Calculated properties

Task: estimate the LAK on r2SCAN geometries result for Se-substituted InGaZnO$_{4}$ (R3m, 11.1% of the Ga sublattice, 1.4×10²¹ cm⁻³) (crystal with Ga and Zn in separate layers, periodic array of neutral dopants, at the undoped r2SCAN lattice, site symmetry m, no spin-orbit coupling) (remark: not checked against measurements; another form is close in energy, and other methods may prefer it).
Answer: computed Se p in-gap level position (minority spin, mean) relative to the valence band maximum 2.26 eV, computed lowest energy of the minority-spin Se p-like state in the forbidden gap, measured from the valence-band maximum 2.20 eV, computed E$_{top}$ of the minority-spin Se p gap level − E$_{VBM}$ 2.28 eV, filling fraction of the minority-spin Se p state in the bandgap 0.0 % and Se site projection of the spin-minority Se p-derived gap state 52 %

Task: estimate the HSE06 on r2SCAN geometries result for Se-substituted AlN (P63mc, N-site dopant fraction 6.25%, dopant concentration 3.0×10²¹ cm⁻³) (periodic array of neutral dopants, at the undoped r2SCAN lattice, no spin-orbit coupling) (remark: not checked against measurements; the structure may be peculiar to so small a cell).
Answer: computed Se p in-gap level position (minority spin, mean) relative to the valence band maximum 0.41 eV, computed lowest energy of the minority-spin Se p-like state in the forbidden gap, measured from the valence-band maximum 0.34 eV, computed E$_{top}$ of the minority-spin Se p gap level − E$_{VBM}$ 0.61 eV, filling fraction of the minority-spin Se p state in the bandgap 100 % and Se site projection of the spin-minority Se p-derived gap state 38 %